IrRuO₄ in P2₁/c, monoclinic / r2SCAN meta-GGA / heat of formation -1.02 eV atom⁻¹